Relaxed structures from a DFT study of Si on Se's site in Ge4Se3S (P-1)

They can include metastable forms and reference structures, such as a clean host or a free molecule. Learned potentials proposed many of the starting structures, and made any amorphous part.

A periodic cell (Ge32S8Se23Si, charge +2), relaxed in r2SCAN+rVV10 with forces of up to 0.11 eV/Å left:
64
Lattice="-11.7588 0.0165 -0.0215 3.5389 -2.9523 -10.8487 -3.7098 -11.5476 0.0072" pbc="T T T"
Ge 0.001 -13.082 -10.366
Ge -5.73 -13.32 -9.527
Ge -9.31 -10.48 -9.529
Ge -1.045 -7.623 -9.522
Ge -4.453 -4.744 -9.492
Se -8.215 -13.772 -9.393
Ge -3.482 -10.562 -9.396
Ge -6.989 -7.454 -9.392
Se -0.081 -10.8 -9.347
Se -6.005 -10.802 -9.213
Se -3.566 -8.028 -9.245
Se -9.443 -7.942 -9.215
Se -1.05 -5.083 -9.157
Ge 1.528 -4.913 -9.181
Se -7.005 -4.784 -9.148
Se 2.009 -2.386 -8.574
Si -7.627 -2.976 -7.631
S -8.989 -10.964 -7.159
S -4.066 -5.092 -7.111
Ge -9.019 -13.408 -7.001
S -3.042 -10.836 -6.998
Se -0.649 -8.11 -7.009
Se -6.562 -7.894 -6.963
Se -1.784 -2.143 -7.024
Ge -0.624 -10.646 -6.811
S -10.088 -5.309 -6.834
Ge -6.597 -10.504 -6.724
Ge -9.915 -7.712 -6.667
Ge -4.007 -7.505 -6.75
Ge -1.698 -4.697 -6.698
Ge -3.153 -13.114 -6.17
Ge -8.004 -4.631 -5.825
Ge -10.179 -9.81 -4.231
Ge -4.316 -9.707 -4.192
Ge -7.864 -7.035 -4.221
Ge -2.045 -6.913 -4.16
Ge -5.445 -4.026 -4.162
Ge -12.727 -12.609 -4.139
Ge 0.292 -3.969 -4.1
Ge -3.209 -1.145 -4.131
Se -10.206 -12.352 -3.928
S -7.799 -9.542 -3.867
S -9.028 -3.496 -3.858
Se -4.356 -12.243 -3.845
S -1.953 -9.356 -3.835
Se -5.376 -6.551 -3.84
Se -11.306 -6.47 -3.831
S -3.059 -3.583 -3.831
Se -10.697 -9.357 -1.714
Se -8.325 -6.48 -1.685
Se -2.482 -6.439 -1.655
Se -5.956 -3.639 -1.67
Se -9.391 -0.68 -1.683
Se -4.94 -9.33 -1.649
Se -11.842 -3.568 -1.632
Se -3.54 -0.741 -1.614
Ge -7.495 -9.756 -1.493
Ge -13.195 -9.678 -1.523
Ge -8.432 -3.999 -1.375
Ge -2.643 -3.904 -1.445
Ge -6.053 -1.108 -1.402
Ge -10.818 -6.822 -1.334
Ge -4.983 -6.767 -1.319
Ge -0.111 -1.089 -1.297

A periodic cell (Ge32S8Se23Si), relaxed in r2SCAN+rVV10 with forces of up to 0.17 eV/Å left:
64
Lattice="-11.7588 0.0165 -0.0215 3.5389 -2.9523 -10.8487 -3.7098 -11.5476 0.0072" pbc="T T T"
Ge -11.783 -13.463 -9.501
Ge -3.496 -10.611 -9.494
Ge -1.069 -7.787 -9.455
Se -2.516 -13.891 -9.443
Ge -5.959 -13.479 -9.397
Se -0.07 -10.951 -9.442
Ge -9.264 -10.565 -9.436
Ge -6.973 -7.539 -9.444
Ge 1.355 -4.923 -9.45
Ge -4.608 -4.737 -9.344
Se -3.58 -8.103 -9.194
Se -9.464 -8.013 -9.225
Se -1.165 -5.251 -9.224
Se -5.994 -10.946 -9.135
Se -8.433 -13.794 -8.986
Se -7.09 -5.042 -8.99
S -2.893 -11.09 -7.136
S -10.095 -5.126 -7.058
Si -7.813 -2.098 -7.073
Ge -12.27 -10.82 -7.016
S -8.975 -10.809 -7.025
Se -0.627 -8.18 -6.965
Se -6.542 -7.97 -6.964
S -4.047 -5.193 -7.012
Se -1.613 -2.296 -6.956
Ge 1.001 -1.921 -6.995
Ge -9.925 -7.56 -6.714
Ge -4.006 -7.596 -6.683
Ge -1.644 -4.841 -6.717
Ge -6.573 -10.494 -6.647
Ge -9.107 -13.181 -6.431
Ge -7.804 -4.539 -6.441
Ge -4.289 -9.828 -4.2
Ge -2.011 -7.012 -4.156
Ge -7.937 -6.925 -4.195
Ge -5.436 -3.981 -4.182
Ge -3.069 -1.23 -4.243
Ge -10.284 -9.707 -4.099
Ge 0.387 -3.994 -4.074
Ge -9.023 -1.173 -4.101
Se -5.413 -6.513 -3.889
Se -4.232 -12.355 -3.84
Se -10.226 -12.271 -3.818
S -7.894 -9.375 -3.836
S -1.928 -9.423 -3.771
Se -11.273 -6.523 -3.817
S -8.963 -3.581 -3.783
S -3.043 -3.622 -3.829
Se -4.908 -9.391 -1.756
Se -2.481 -6.495 -1.667
Se -5.962 -3.616 -1.674
Se -3.533 -0.731 -1.697
Se -10.762 -9.368 -1.592
Se -8.344 -6.473 -1.631
Se -11.854 -3.601 -1.605
Se -9.407 -0.71 -1.598
Ge -7.415 -9.742 -1.484
Ge -13.285 -9.721 -1.404
Ge -4.989 -6.869 -1.398
Ge -8.472 -3.952 -1.396
Ge -2.626 -3.957 -1.438
Ge -10.841 -6.837 -1.304
Ge -6.007 -1.101 -1.311
Ge -0.153 -1.066 -1.323

A periodic cell (Ge32S8Se23Si), relaxed in r2SCAN+rVV10 with forces of up to 0.15 eV/Å left:
64
Lattice="-11.7588 0.0165 -0.0215 3.5389 -2.9523 -10.8487 -3.7098 -11.5476 0.0072" pbc="T T T"
Se -2.512 -13.855 -9.452
Ge -3.499 -10.576 -9.498
Ge -1.076 -7.738 -9.467
Ge -6.986 -7.493 -9.451
Ge -11.778 -13.424 -9.425
Ge -5.968 -13.439 -9.403
Se -0.068 -10.908 -9.443
Ge -9.268 -10.526 -9.433
Ge 1.368 -4.885 -9.443
Ge -4.614 -4.691 -9.355
Se -3.586 -8.064 -9.206
Se -9.476 -7.973 -9.229
Se -1.158 -5.202 -9.236
Se -5.998 -10.904 -9.141
Se -8.443 -13.749 -8.997
Se -7.092 -4.998 -8.992
S -2.905 -11.045 -7.143
S -10.102 -5.085 -7.051
Ge -2.722 -13.426 -7.003
Ge -12.28 -10.752 -7.018
S -8.975 -10.767 -7.021
Se -0.633 -8.119 -6.978
Se -6.542 -7.928 -6.973
S -4.055 -5.153 -7.021
Se -1.625 -2.259 -6.964
Si -7.855 -2.032 -6.994
Ge -6.571 -10.452 -6.652
Ge -4.006 -7.556 -6.693
Ge -9.929 -7.517 -6.717
Ge -1.653 -4.806 -6.731
Ge -9.117 -13.134 -6.428
Ge -7.816 -4.498 -6.432
Ge -3.05 -1.191 -4.251
Ge -4.281 -9.789 -4.21
Ge -2.01 -6.975 -4.16
Ge -7.935 -6.889 -4.195
Ge -5.433 -3.94 -4.186
Ge -10.277 -9.669 -4.105
Ge 0.386 -3.966 -4.082
Ge -8.969 -1.176 -4.142
Se -4.208 -12.322 -3.859
Se -5.411 -6.471 -3.896
Se -10.193 -12.235 -3.819
S -1.92 -9.39 -3.783
S -7.889 -9.338 -3.844
Se -11.273 -6.493 -3.819
S -8.957 -3.568 -3.783
S -3.038 -3.585 -3.837
Se -4.896 -9.358 -1.761
Se -2.48 -6.454 -1.673
Se -5.955 -3.584 -1.676
Se -3.519 -0.69 -1.706
Se -10.756 -9.333 -1.599
Se -8.34 -6.44 -1.631
Se -11.846 -3.558 -1.614
Se -9.405 -0.682 -1.636
Ge -7.402 -9.703 -1.492
Ge -13.281 -9.697 -1.413
Ge -4.986 -6.836 -1.406
Ge -8.466 -3.918 -1.39
Ge -2.621 -3.916 -1.446
Ge -10.838 -6.802 -1.304
Ge -5.991 -1.064 -1.31
Ge -0.147 -1.025 -1.338

A periodic cell (Ge32S8Se23Si, charge -1, atomic moments summing to 0.6 μB), relaxed in r2SCAN+rVV10:
64
Lattice="-11.7588 0.0165 -0.0215 3.5389 -2.9523 -10.8487 -3.7098 -11.5476 0.0072" pbc="T T T"
Ge -11.753 -13.448 -9.451
Ge -6.962 -7.554 -9.465
Se -2.515 -13.853 -9.372
Ge -5.911 -13.488 -9.394
Se -0.041 -10.909 -9.367
Ge -3.425 -10.623 -9.42
Ge -9.261 -10.535 -9.434
Ge -1.059 -7.735 -9.443
Ge 1.333 -4.858 -9.443
Ge -4.6 -4.737 -9.36
Se -3.56 -8.1 -9.181
Se -9.452 -7.992 -9.219
Se -1.188 -5.197 -9.219
Se -5.935 -10.949 -9.144
Se -8.407 -13.787 -9.045
Se -7.088 -5.06 -9.041
S -2.856 -11.073 -7.073
S -10.078 -5.1 -7.062
S -8.913 -10.821 -7.037
Se -0.619 -8.103 -6.971
Se -6.525 -7.979 -6.977
S -4.062 -5.18 -7.018
Se -1.636 -2.283 -6.955
Si -7.776 -2.073 -7.018
Ge -12.224 -10.807 -6.914
Ge 1.029 -1.92 -6.895
Ge -6.527 -10.509 -6.67
Ge -3.998 -7.58 -6.681
Ge -9.928 -7.514 -6.716
Ge -1.655 -4.81 -6.717
Ge -9.05 -13.221 -6.524
Ge -7.747 -4.527 -6.517
Ge -4.317 -9.779 -4.156
Ge -7.919 -6.911 -4.215
Ge -5.445 -3.953 -4.181
Ge -9.001 -1.159 -4.203
Ge -3.109 -1.173 -4.226
Ge -10.263 -9.703 -4.118
Ge -2.028 -6.965 -4.143
Ge 0.385 -3.958 -4.089
Se -5.405 -6.487 -3.861
Se -10.212 -12.255 -3.818
Se -4.282 -12.3 -3.804
S -7.876 -9.356 -3.818
Se -11.284 -6.489 -3.817
S -8.971 -3.557 -3.802
S -3.062 -3.574 -3.809
S -1.953 -9.366 -3.748
Se -4.906 -9.355 -1.7
Se -5.987 -3.582 -1.669
Se -3.573 -0.685 -1.668
Se -10.754 -9.343 -1.613
Se -8.343 -6.436 -1.648
Se -2.482 -6.45 -1.647
Se -11.861 -3.563 -1.617
Se -9.428 -0.679 -1.64
Ge -7.424 -9.703 -1.45
Ge -13.282 -9.709 -1.382
Ge -4.986 -6.833 -1.357
Ge -8.493 -3.916 -1.415
Ge -2.628 -3.915 -1.423
Ge -10.831 -6.814 -1.311
Ge -6.051 -1.059 -1.308
Ge -0.158 -1.027 -1.289

A periodic cell (Ge32S8Se23Si), relaxed in r2SCAN+rVV10 with forces of up to 0.13 eV/Å left:
64
Lattice="-11.7588 0.0165 -0.0215 3.5389 -2.9523 -10.8487 -3.7098 -11.5476 0.0072" pbc="T T T"
Se -2.497 -13.855 -9.462
Ge -3.496 -10.573 -9.518
Ge -1.065 -7.733 -9.486
Ge -6.981 -7.5 -9.468
Ge 1.377 -4.882 -9.453
Ge -5.978 -13.441 -9.423
Se -0.063 -10.913 -9.43
Ge -9.266 -10.536 -9.431
Ge -4.631 -4.683 -9.383
Ge -11.768 -13.42 -9.312
Se -1.153 -5.196 -9.26
Se -5.999 -10.905 -9.161
Se -3.577 -8.058 -9.228
Se -9.47 -7.981 -9.235
Se -8.461 -13.742 -9.021
Se -7.104 -5.003 -9.02
S -2.91 -11.039 -7.162
S -10.096 -5.086 -7.056
Ge -2.743 -13.423 -7.019
S -8.958 -10.771 -7.018
Ge -12.287 -10.715 -7.006
Se -0.64 -8.082 -6.994
Se -6.536 -7.931 -6.987
S -4.053 -5.157 -7.045
Se -1.651 -2.264 -6.987
Si -7.921 -2 -6.868
Ge -1.657 -4.807 -6.754
Ge -6.551 -10.455 -6.669
Ge -4.001 -7.557 -6.716
Ge -9.932 -7.517 -6.726
Ge -9.137 -13.129 -6.438
Ge -7.815 -4.505 -6.449
Ge -3.03 -1.201 -4.274
Ge -4.267 -9.802 -4.227
Ge -2 -6.992 -4.174
Ge -7.924 -6.899 -4.201
Ge -5.419 -3.952 -4.195
Ge -8.86 -1.272 -4.211
Ge -10.263 -9.681 -4.116
Ge 0.408 -3.988 -4.092
Se -4.181 -12.34 -3.89
S -7.877 -9.345 -3.855
Se -5.4 -6.483 -3.908
S -3.025 -3.594 -3.852
Se -10.138 -12.251 -3.807
S -1.906 -9.406 -3.799
Se -11.261 -6.512 -3.828
S -8.927 -3.629 -3.77
Se -4.878 -9.37 -1.775
Se -2.468 -6.466 -1.685
Se -5.933 -3.604 -1.678
Se -9.384 -0.703 -1.694
Se -3.494 -0.7 -1.718
Se -10.748 -9.358 -1.609
Se -8.328 -6.47 -1.63
Se -11.837 -3.578 -1.629
Ge -7.384 -9.713 -1.501
Ge -2.612 -3.929 -1.46
Ge -13.272 -9.728 -1.428
Ge -4.973 -6.847 -1.419
Ge -8.441 -3.95 -1.368
Ge -0.119 -1.044 -1.37
Ge -10.83 -6.828 -1.31
Ge -5.959 -1.086 -1.286

A periodic cell (Ge32S8Se23Si, charge +1, atomic moments summing to 0.6 μB), relaxed in r2SCAN+rVV10:
64
Lattice="-11.7588 0.0165 -0.0215 3.5389 -2.9523 -10.8487 -3.7098 -11.5476 0.0072" pbc="T T T"
Ge -0.245 -13.239 -10.339
Ge -7.026 -7.591 -9.572
Ge -5.882 -13.414 -9.515
Ge -1.077 -7.707 -9.483
Ge -9.344 -10.584 -9.411
Ge -3.455 -10.572 -9.394
Ge -4.537 -4.753 -9.412
Ge 1.388 -4.816 -9.444
Se -2.49 -13.826 -9.273
Se -8.408 -13.781 -9.156
Se -5.977 -10.894 -9.178
Se -0.087 -10.949 -9.176
Se -9.498 -8.029 -9.211
Se -3.585 -8.034 -9.2
Se -1.136 -5.171 -9.2
Se -7.075 -5.027 -9.185
Se -6.559 -7.942 -7.059
S -8.908 -10.896 -7.019
S -2.989 -10.941 -7.019
Se -0.672 -8.04 -6.977
S -9.948 -5.127 -7.045
S -4.058 -5.113 -7.039
Se -1.613 -2.243 -7.016
Ge -2.816 -13.358 -6.771
Ge -7.583 -5.019 -6.764
Ge -8.44 -13.264 -6.696
Ge -12.372 -10.574 -6.698
Ge -6.536 -10.477 -6.701
Ge -9.926 -7.565 -6.711
Ge -4.036 -7.528 -6.721
Ge -1.649 -4.78 -6.717
Si -6.809 -2.817 -5.895
Ge -8.602 -1.518 -4.738
Ge -6.878 -12.564 -4.163
Ge -4.287 -9.793 -4.201
Ge -10.235 -9.672 -4.092
Ge -2.073 -6.969 -4.138
Ge -8.054 -6.828 -4.099
Ge 0.372 -4.01 -4.107
Ge -5.529 -3.908 -3.982
Se -5.509 -6.379 -3.865
S -3.234 -3.467 -3.855
Se -4.281 -12.279 -3.844
S -1.963 -9.376 -3.8
S -7.853 -9.245 -3.768
Se -11.347 -6.517 -3.786
S -9.031 -3.748 -3.753
Se -10.061 -12.172 -3.737
Se -4.943 -9.225 -1.657
Se -11.951 -3.553 -1.651
Se -9.423 -0.709 -1.703
Se -10.773 -9.363 -1.588
Se -8.417 -6.431 -1.579
Se -2.535 -6.405 -1.638
Se -6.088 -3.49 -1.636
Se -3.553 -0.618 -1.609
Ge -13.271 -9.805 -1.44
Ge -7.483 -9.641 -1.394
Ge -8.632 -3.876 -1.385
Ge -2.708 -3.874 -1.422
Ge -0.089 -1.036 -1.37
Ge -10.906 -6.838 -1.257
Ge -5.013 -6.673 -1.303
Ge -6.052 -0.939 -1.24

A periodic cell (Ge72S18Se53Si, charge +1, atomic moments summing to 0.7 μB), relaxed in r2SCAN+rVV10:
144
Lattice="7.2487 8.5952 -10.8559 7.1351 8.7137 10.8612 10.3895 -8.62 10.8881" pbc="T T T"
S 5.433 6.387 -7.058
Ge 7.731 6.923 -6.565
Ge 10.126 9.88 -6.523
Ge 7.556 4.635 -4.15
Ge 10.051 7.567 -4.188
Se 10.081 5.028 -3.852
S 12.427 7.955 -3.807
Se 9.499 7.941 -1.698
Se 11.903 10.842 -1.663
Se 4.694 2.16 -1.613
Se 10.576 2.171 -1.629
Se 7.111 5.089 -1.639
Se 12.981 5.073 -1.627
Ge 13.916 1.848 -1.459
Ge 2.172 1.813 -1.412
Ge 8.052 1.847 -1.421
Ge 6.984 7.621 -1.431
Ge 12.848 7.611 -1.426
Ge 9.414 10.461 -1.357
Ge 11.77 13.377 -1.418
Ge 4.613 4.706 -1.343
Ge 10.475 4.705 -1.345
Ge 17.775 1.039 1.305
Ge 6.008 1.042 1.443
Ge 11.976 1.014 1.407
Ge 14.366 3.893 1.392
Ge 16.768 6.748 1.42
Ge 10.878 6.791 1.366
Ge 15.653 12.637 1.408
Se 15.316 0.616 1.477
Se 17.752 3.54 1.478
Ge 8.499 3.888 1.463
Ge 13.305 9.663 1.454
Se 8.367 6.429 1.631
Se 10.773 9.328 1.648
Se 9.47 0.656 1.694
Se 11.859 3.545 1.683
Se 5.962 3.575 1.703
Se 14.251 6.408 1.664
Se 16.66 9.277 1.688
Se 13.147 12.206 1.662
Se 15.549 15.155 1.824
Se 3.513 0.679 1.853
Si 18.163 0.73 3.717
S 4.167 -2.261 3.847
S 10.046 -2.236 3.826
S 14.918 3.428 3.76
S 8.939 3.54 3.829
S 3.009 3.634 3.818
S 7.868 9.298 3.807
S 13.734 9.294 3.818
Se 6.506 0.685 3.906
Se 12.496 0.67 3.897
Ge 15.075 1.044 3.93
Ge 17.29 3.686 3.938
Se 17.186 6.306 3.916
Se 5.402 6.49 3.864
Se 11.271 6.464 3.869
Se 10.182 12.226 3.854
Se 16.074 12.205 3.878
Ge 7.932 6.876 4.123
Ge 10.251 9.673 4.134
Ge 12.689 12.672 4.145
Ge 6.545 -1.877 4.165
Ge 12.439 -1.888 4.158
Ge 9.012 1.112 4.179
Ge 11.318 3.917 4.171
Ge 5.405 3.956 4.177
Ge 13.792 6.872 4.156
Ge 16.123 9.66 4.164
Ge 18.598 12.619 4.151
Ge 6.173 -3.971 6.731
Ge 8.662 -1.001 6.736
Ge 5.114 1.771 6.685
Ge 7.586 4.759 6.743
Ge 9.912 7.554 6.749
Ge 12.371 10.526 6.75
Ge 18.22 10.524 6.742
Ge 12.072 -4.004 6.759
Ge 14.5 -1.011 6.774
Ge 10.999 1.78 6.77
Ge 13.483 4.738 6.766
Ge 19.309 4.807 6.789
Ge 15.791 7.538 6.771
Ge 16.765 1.854 6.866
Se 8.699 -3.553 6.993
Se 7.637 2.208 7.024
Se 13.531 2.186 7.042
Se 19.307 2.236 7.045
Se 12.432 7.973 7.025
Se 18.303 7.972 7.046
S 20.602 10.909 7.049
Se 14.59 -3.566 7.054
S 11.048 -0.637 7.089
S 16.884 -0.582 7.1
S 9.965 5.128 7.075
S 15.86 5.109 7.116
S 21.7 5.133 7.111
S 14.745 10.908 7.073
Se 9.18 -6.423 9.159
Se 11.612 -3.548 9.234
Se 8.127 -0.674 9.226
Se 7.05 5.117 9.238
Se 12.928 5.098 9.242
Se 21.218 8.018 9.242
Se 14.003 -0.677 9.253
Se 10.545 2.232 9.26
Se 16.404 2.242 9.335
Se 18.803 5.108 9.271
Se 9.477 7.997 9.252
Se 15.338 8.017 9.258
Ge 9.097 -3.899 9.479
Ge 11.474 -1.01 9.457
Ge 8.041 1.857 9.534
Ge 13.886 1.863 9.55
Ge 10.4 4.773 9.45
Ge 16.271 4.795 9.489
Ge 12.833 7.64 9.529
Ge 18.715 7.649 9.546
Ge 6.975 7.655 9.526
Ge 15.389 -1.8 12.246
Ge 20.162 3.937 12.238
Ge 14.28 3.975 12.237
Ge 13.073 -4.721 12.289
Ge 11.932 1.045 12.326
Ge 17.799 1.049 12.331
Ge 22.608 6.749 12.29
Ge 16.731 6.83 12.328
Ge 10.804 6.883 12.382
Se 12.881 -2.19 12.504
Se 15.276 0.729 12.547
Se 11.774 3.588 12.516
Se 17.659 3.586 12.525
Se 14.201 6.512 12.54
Se 20.085 6.475 12.524
S 12.351 0.678 14.691
Se 14.693 3.635 14.732
Ge 12.438 -1.76 15.011
Ge 14.73 1.082 15.033
Ge 17.22 4.047 15.015
Ge 14.416 -1.041 17.619
Ge 16.897 1.901 17.56
Se 16.94 -0.639 17.92
S 19.268 2.285 17.974

A periodic cell (Ge72S18Se53Si, charge -2), relaxed in r2SCAN+rVV10:
144
Lattice="7.2487 8.5952 -10.8559 7.1351 8.7137 10.8612 10.3895 -8.62 10.8881" pbc="T T T"
S 5.455 6.376 -7.06
Si 7.873 9.269 -6.95
Ge 7.86 6.819 -6.662
Ge 10.285 9.725 -6.669
Ge 10.01 7.602 -4.155
Ge 12.304 10.411 -4.156
Ge 7.531 4.654 -4.141
Se 10.066 5.046 -3.856
S 6.549 7.836 -3.901
Se 9.112 10.83 -3.903
S 12.393 7.981 -3.809
Se 9.469 7.959 -1.666
Se 4.713 2.148 -1.616
Se 10.575 2.163 -1.623
Se 7.115 5.083 -1.613
Se 12.979 5.079 -1.628
Se 11.902 10.837 -1.61
Ge 6.933 7.665 -1.532
Ge 2.178 1.828 -1.38
Ge 8.036 1.843 -1.427
Ge 13.93 1.83 -1.416
Ge 10.464 4.701 -1.361
Ge 12.837 7.631 -1.444
Ge 9.355 10.491 -1.399
Ge 11.783 13.367 -1.411
Ge 4.626 4.689 -1.337
Ge 6.069 1.029 1.373
Ge 11.979 1.01 1.401
Ge 14.388 3.883 1.429
Ge 10.862 6.81 1.366
Ge 16.769 6.772 1.41
Ge 13.297 9.675 1.449
Ge 15.672 12.584 1.381
Ge 17.849 1.002 1.55
Ge 8.499 3.901 1.45
Se 15.316 0.653 1.609
Se 17.74 3.557 1.62
Se 8.355 6.446 1.638
Se 10.769 9.342 1.649
Se 13.152 12.213 1.649
Se 3.572 0.679 1.687
Se 9.468 0.665 1.65
Se 5.977 3.572 1.657
Se 11.868 3.55 1.664
Se 14.25 6.419 1.658
Se 16.658 9.304 1.664
Se 15.556 15.102 1.698
S 4.137 -2.228 3.823
S 10.021 -2.238 3.832
S 8.954 3.529 3.818
S 14.862 3.487 3.787
S 3.045 3.592 3.805
S 7.846 9.322 3.772
S 13.739 9.298 3.819
Se 6.506 0.7 3.868
Se 12.382 0.679 3.906
Se 17.168 6.419 3.911
Se 5.391 6.489 3.852
Se 11.274 6.466 3.868
Se 10.172 12.242 3.851
Se 16.067 12.204 3.876
Ge 9.022 1.093 4.141
Ge 14.944 1.074 4.066
Ge 17.243 3.825 4.076
Ge 5.408 3.931 4.14
Ge 7.914 6.909 4.126
Ge 10.221 9.691 4.132
Ge 12.694 12.697 4.134
Ge 12.413 -1.876 4.156
Ge 6.522 -1.849 4.154
Ge 11.332 3.91 4.155
Ge 13.802 6.879 4.15
Ge 16.137 9.666 4.152
Ge 18.582 12.654 4.152
Ge 17.131 1.564 5.966
Ge 6.184 -3.981 6.741
Ge 8.68 -0.999 6.749
Ge 7.582 4.748 6.749
Ge 12.064 -4.014 6.774
Ge 14.568 -1.047 6.75
Ge 11.036 1.812 6.777
Ge 13.484 4.726 6.772
Ge 19.355 4.73 6.767
Ge 15.758 7.513 6.785
Ge 9.902 7.561 6.768
Ge 12.376 10.52 6.756
Ge 18.232 10.509 6.754
Se 8.709 -3.561 7.021
Se 14.577 -3.616 7.048
Se 7.634 2.208 7.009
Se 12.425 7.963 7.028
Se 18.293 7.959 7.043
S 11.061 -0.631 7.09
Se 13.547 2.192 7.064
S 9.968 5.14 7.085
S 15.844 5.114 7.119
S 21.743 5.143 7.105
S 14.75 10.901 7.07
S 20.621 10.901 7.077
Se 9.206 -6.443 9.23
Se 8.12 -0.661 9.229
Se 7.062 5.102 9.24
Se 11.625 -3.547 9.26
Se 14.05 -0.696 9.252
Se 10.543 2.23 9.268
Se 16.448 2.208 9.259
Se 12.928 5.091 9.261
Se 18.823 5.071 9.258
Se 9.463 8.003 9.267
Se 15.337 8.014 9.27
Se 21.213 8 9.26
Ge 9.112 -3.912 9.522
Ge 11.523 -0.997 9.451
Ge 8.026 1.884 9.502
Ge 16.289 4.668 9.513
Ge 10.404 4.766 9.459
Ge 12.832 7.627 9.535
Ge 18.706 7.602 9.538
Ge 14.017 1.86 9.58
Ge 6.956 7.644 9.562
Ge 15.368 -1.783 12.239
Ge 14.286 3.975 12.228
Ge 20.146 3.968 12.235
Ge 13.025 -4.709 12.332
Ge 11.932 1.064 12.317
Ge 17.754 1.098 12.254
Ge 16.717 6.832 12.314
Ge 22.591 6.817 12.331
Ge 10.814 6.864 12.315
Se 12.862 -2.155 12.514
Se 15.248 0.747 12.548
Se 11.776 3.61 12.516
Se 17.637 3.626 12.538
Se 14.188 6.511 12.524
Se 20.053 6.501 12.518
S 12.363 0.701 14.696
Se 14.692 3.635 14.74
Ge 12.436 -1.73 15.017
Ge 14.746 1.086 15.04
Ge 17.215 4.052 15.033
Ge 14.426 -1.044 17.632
Ge 16.887 1.911 17.615
Se 16.946 -0.632 17.921
S 19.262 2.283 17.976

A periodic cell (Ge72S18Se53Si), relaxed in r2SCAN+rVV10:
144
Lattice="7.2487 8.5952 -10.8559 7.1351 8.7137 10.8612 10.3895 -8.62 10.8881" pbc="T T T"
S 5.407 6.42 -7.063
Ge 7.748 6.915 -6.543
Ge 10.166 9.843 -6.536
Ge 10.033 7.586 -4.158
Ge 7.551 4.622 -4.134
Se 10.078 5.036 -3.848
S 12.415 7.974 -3.798
Se 9.507 7.939 -1.651
Se 4.703 2.163 -1.597
Se 10.585 2.169 -1.611
Se 7.121 5.074 -1.618
Se 12.986 5.075 -1.62
Se 11.92 10.84 -1.612
Ge 13.923 1.849 -1.463
Ge 2.174 1.831 -1.405
Ge 8.06 1.836 -1.405
Ge 6.987 7.611 -1.421
Ge 12.847 7.622 -1.428
Ge 11.777 13.382 -1.408
Ge 4.615 4.704 -1.336
Ge 10.474 4.703 -1.344
Ge 9.421 10.461 -1.336
Ge 17.742 1.1 1.326
Ge 6.004 1.046 1.44
Ge 11.973 1.022 1.429
Ge 14.374 3.903 1.412
Ge 10.875 6.807 1.378
Ge 16.771 6.772 1.433
Ge 15.651 12.66 1.431
Se 15.288 0.649 1.469
Se 17.746 3.595 1.46
Ge 8.492 3.895 1.468
Ge 13.303 9.691 1.463
Se 8.361 6.442 1.646
Se 9.463 0.677 1.685
Se 5.957 3.586 1.687
Se 11.865 3.561 1.686
Se 14.25 6.428 1.676
Se 10.776 9.343 1.654
Se 16.664 9.305 1.698
Se 13.144 12.238 1.667
Se 3.505 0.688 1.801
Se 15.545 15.178 1.82
Si 18.197 0.714 3.689
S 10.049 -2.228 3.831
S 14.932 3.439 3.77
S 8.945 3.552 3.836
S 3.003 3.652 3.808
S 7.864 9.316 3.807
S 13.734 9.313 3.832
S 4.155 -2.237 3.86
Se 6.489 0.707 3.915
Se 12.492 0.679 3.917
Ge 15.106 1.048 3.926
Ge 17.313 3.676 3.915
Se 17.196 6.322 3.92
Se 5.398 6.506 3.862
Se 11.272 6.476 3.882
Se 10.17 12.245 3.858
Se 16.067 12.229 3.905
Ge 12.453 -1.87 4.142
Ge 7.927 6.893 4.137
Ge 10.247 9.694 4.144
Ge 6.537 -1.855 4.174
Ge 9.009 1.118 4.176
Ge 11.328 3.925 4.179
Ge 5.391 3.962 4.168
Ge 13.797 6.892 4.17
Ge 16.125 9.682 4.177
Ge 18.594 12.643 4.165
Ge 12.676 12.718 4.152
Ge 6.172 -3.96 6.737
Ge 12.084 -4.001 6.748
Ge 8.654 -0.985 6.749
Ge 5.108 1.806 6.719
Ge 14.511 -1.009 6.775
Ge 11.001 1.787 6.773
Ge 13.48 4.741 6.78
Ge 7.589 4.767 6.767
Ge 19.327 4.784 6.781
Ge 15.794 7.539 6.778
Ge 9.916 7.564 6.769
Ge 12.371 10.529 6.766
Ge 18.216 10.529 6.753
Ge 16.797 1.834 6.859
Se 14.606 -3.564 7.047
Se 8.702 -3.54 6.989
Se 7.653 2.221 7.041
Se 13.539 2.191 7.035
Se 19.347 2.212 7.045
Se 12.44 7.977 7.04
Se 18.307 7.975 7.042
S 20.602 10.917 7.046
S 11.045 -0.632 7.084
S 16.902 -0.603 7.098
S 9.973 5.138 7.09
S 15.862 5.108 7.106
S 21.718 5.123 7.107
S 14.75 10.889 7.093
Se 9.188 -6.419 9.16
Se 11.617 -3.542 9.228
Se 8.128 -0.66 9.246
Se 21.228 8.014 9.231
Se 14.008 -0.676 9.262
Se 10.565 2.235 9.27
Se 16.425 2.238 9.329
Se 7.058 5.133 9.264
Se 12.936 5.1 9.264
Se 18.816 5.106 9.268
Se 9.48 8.009 9.264
Se 15.351 8.004 9.271
Ge 9.098 -3.897 9.476
Ge 11.479 -1.004 9.452
Ge 8.051 1.873 9.543
Ge 13.901 1.863 9.543
Ge 10.408 4.779 9.465
Ge 16.283 4.794 9.48
Ge 12.841 7.636 9.549
Ge 18.722 7.646 9.543
Ge 6.972 7.674 9.536
Ge 15.388 -1.783 12.243
Ge 14.272 3.993 12.242
Ge 20.156 3.955 12.238
Ge 13.077 -4.699 12.301
Ge 11.937 1.06 12.331
Ge 17.804 1.063 12.327
Ge 16.721 6.85 12.336
Ge 22.601 6.769 12.297
Ge 10.8 6.891 12.38
Se 12.876 -2.159 12.497
Se 15.281 0.745 12.537
Se 11.764 3.606 12.527
Se 17.646 3.603 12.518
Se 14.191 6.528 12.54
Se 20.073 6.492 12.498
S 12.359 0.692 14.694
Se 14.691 3.647 14.739
Ge 12.443 -1.754 15.004
Ge 14.738 1.094 15.027
Ge 17.221 4.061 15.015
Ge 14.428 -1.048 17.607
Ge 16.901 1.908 17.555
Se 16.953 -0.635 17.914
S 19.273 2.288 17.965
